DFT results

Calculations on the (0 1 0) surface of monoclinic ZnPtSr$_2$ [No. 11] (d$_{slab}$ = 4.4 Å) with BEEF-vdW (remark: doubtful: it includes the strain energy of another functional's geometry) yield a surface formation energy of 0.50 J/m^2.